{"compound": "Li2SbTe", "space_group": "Amm2", "method": "DFT-PBEsol", "wavenumber of the lowest-lying optical phonon at the Brillouin zone centre (negative if imaginary) [cm-1]": 60.15}
{"compound": "CsRb2I3", "space_group": "P-3m1, no. 164", "method": "DFT-r2SCAN", "wavenumber of the lowest-lying optical phonon at the Brillouin zone centre (negative if imaginary) [cm-1]": 36.53}
{"compound": "Re2CoSn3", "space_group": "Cmmm, no. 65", "method": "DFT-HSE06", "remark": "doubtful: the cells may be in different spin or electronic states, so their differences needn't come from the stated change", "wavenumber of the lowest-lying optical phonon at the Brillouin zone centre (negative if imaginary) [cm-1]": -155.7}
{"compound": "WRh7", "space_group": "Fm-3m, no. 225", "method": "DFT-HSE06", "wavenumber of the lowest-lying optical phonon at the Brillouin zone centre (negative if imaginary) [cm-1]": 90.91}